Computed values

Within PBE, the (10-10) facet of hexagonal IrCo [P6_3/mmc] (6.9 Å thick film) (remark: not the ground state; doubtful) is found to have a density of electronic states g(E) within roughly 0.2 eV on either side of the Fermi level of 1.572 states/eV per atom.